Simulation summary

TASK predicts that SnSiAs2 (space group P3m1) has a calculated smallest vertical gap minus fundamental gap at the TASK level of 0.41 eV.
TASK gives monoclinic NbO$_{5}$P (space group No. 9) a calculated smallest vertical gap minus fundamental gap at the TASK level of 0.14 eV.
TASK predicts that orthorhombic TaO$_{5}$As (space group No. 36) has a calculated smallest vertical gap minus fundamental gap at the TASK level of 0.00 eV.
TASK predicts that rhombohedral Cu$_{3}$YTe$_{3}$ (space group No. 148) has a calculated smallest vertical gap minus fundamental gap at the TASK level of 0.45 eV.
TASK predicts that ZnSn2TeO8 (space group C2/m) has a calculated smallest vertical gap minus fundamental gap at the TASK level of 0.00 eV.
TASK predicts that trigonal SnGe$_{2}$O$_{6}$ (space group No. 150) has a calculated smallest vertical gap minus fundamental gap at the TASK level of 0.00 eV.
TASK predicts that tetragonal CuBTe$_{2}$ (space group No. 122) has a calculated smallest vertical gap minus fundamental gap at the TASK level of 0.23 eV.
TASK predicts that trigonal SnTiO$_{3}$ (space group No. 163) has a calculated smallest vertical gap minus fundamental gap at the TASK level of 0.28 eV.